Simulation summary

formula  space group  case  measured  functional  remark  result
CaYZn2Ga2  P-3m1, No. 164  (0001) biaxial strain, ε = -1%  -  DFT-r2SCAN  -  density of states within about 0.2 eV of the Fermi level 0.388 states/eV per atom; energy relative to the unstrained cell 2.296 meV/atom; mean in-plane stress, positive in tension -1.651 GPa
bcc molybdenum  -  uniaxial strain ε = -1.2% along [001]  -  DFT-HSE06  -  density of states within about 0.2 eV of the Fermi level 0.427 states/eV per atom; mean Fermi velocity 10.21 10⁵ m/s
NaVS2  R3m, No. 160  uniaxial strain ε = -1% along [11-20]  -  DFT-PBEsol  not the ground state  density of states within about 0.2 eV of the Fermi level 0.993 states/eV per atom; mean Fermi velocity 0.887 10⁵ m/s; spin polarisation near the Fermi level 98.29 %; largest spin moment on one atom 1.811 μB; energy relative to the unstrained cell -0.653 meV/atom; uniaxial stress, positive in tension 0.240 GPa
HfPt2Se5Te  P3m1  -1.5% biaxial strain in the (0001) plane  -  HSE12s+SOC  -  density of states within about 0.2 eV of the Fermi level 0.075 states/eV per atom
Fe3Al (triiron aluminide)  Fm-3m, No. 225  uniaxial strain ε = +0.75% along [110]  unstrained Fe3Al (D03, Fm-3m): magnetic anisotropy constant = -0.019 MJ/m³ (80 K, ordered); unstrained Fe3Al (Fm-3m): ordered moment = 2.2 μB (for Fe, Fe site with eight Fe neighbours)  DFT-PBEsol  -  density of states within about 0.2 eV of the Fermi level 0.889 states/eV per atom; mean Fermi velocity 2.401 10⁵ m/s; spin polarisation near the Fermi level -37.43 %; largest spin moment on one atom 2.312 μB; magnetocrystalline anisotropy (positive for an easy axis) 0.006 meV/atom; magnetocrystalline anisotropy per volume (positive for an easy axis) 0.086 MJ/m³
C49 titanium disilicide  Cmcm, No. 63  -  -  DFT-r2SCAN  -  density of states within about 0.2 eV of the Fermi level 0.245 states/eV per atom
La5CSe4  I4  -  -  r2SCAN+SOC  -  density of states within about 0.2 eV of the Fermi level 0.490 states/eV per atom
Sc2TeS  P4/mmm  on the lattice of Sc2TeSe  -  DFT-PBEsol  -  density of states within about 0.2 eV of the Fermi level 0.703 states/eV per atom; mean Fermi velocity 5.374 10⁵ m/s; shear modulus (Hill average) 32.87 GPa; Young's modulus (Hill average) 84.62 GPa; elastic constant C11 110.6 GPa; elastic constant C12 70.11 GPa
Ru3Al2Si  Cmmm, No. 65  -  -  optB86b-vdW  -  density of states within about 0.2 eV of the Fermi level 0.586 states/eV per atom
LaTiAl2O6  P-3m1, No. 164  -  -  DFT-PBEsol  -  density of states within about 0.2 eV of the Fermi level 0.441 states/eV per atom; spin polarisation near the Fermi level 84.14 %; largest spin moment on one atom 0.871 μB
SrIr3Ga2  P6/mmm, No. 191  -  -  DFT (LDA)  doubtful  density of states within about 0.2 eV of the Fermi level 0.530 states/eV per atom
CoAu7Si2  I4/mmm, No. 139  -  -  LAK  doubtful  density of states within about 0.2 eV of the Fermi level 0.329 states/eV per atom; spin polarisation near the Fermi level -9.23 %
Ta5W4Co  P4/mmm, No. 123  -  -  DFT (LDA)  -  density of states within about 0.2 eV of the Fermi level 0.676 states/eV per atom
Ta3MoW2C3  P3m1  -  -  DFT-r2SCAN  -  density of states within about 0.2 eV of the Fermi level 0.309 states/eV per atom; shear modulus (Hill average) 162.1 GPa; Young's modulus (Hill average) 410.7 GPa; elastic constant C11 517.8 GPa; elastic constant C12 164.7 GPa; elastic constant C13 186.1 GPa
Hf5ZrSe3  R3, No. 146  lattice parameters set to Hf5ZrS3 values  -  DFT-r2SCAN  -  density of states within about 0.2 eV of the Fermi level 0.246 states/eV per atom; shear modulus (Hill average) 55.03 GPa; Young's modulus (Hill average) 148.8 GPa; elastic constant C11 213.9 GPa; elastic constant C12 126.4 GPa; elastic constant C13 139.4 GPa
AmCl3 (americium(III) chloride)  P6_3/m, No. 176  -  -  DFT-PBEsol  doubtful  density of states within about 0.2 eV of the Fermi level 1.857 states/eV per atom; spin polarisation near the Fermi level 100 %